Simulation summary

With r2SCAN+rVV10, we obtain for BeB2C2 (space group Pmmn) an energy of formation of -0.15 eV/atom.
With vdW-DF-cx, we obtain for Hf2Br6Cl (space group P-1) an energy of formation of -1.41 eV/atom.